Computed values

Formula  Symmetry  System  Functional  Remark  Step dipole per period along the edge (positive values lower the work function) [D]
RuAl  Pm-3m  step along [011] on the Al-ended (100) surface, unreconstructed, one layer high, from the vicinal (3 -1 1) surface with terraces 6.3 Å wide, third lowest-energy edge termination in PBEsol at midway chemical potentials, whose least coordinated atom is Al with 7 neighbours, with 1 fewer Al atom per period than the crystal and its terraces would have  LDA on rescaled PBEsol geometries  such dipoles came out smaller than the few measured ones  -0.878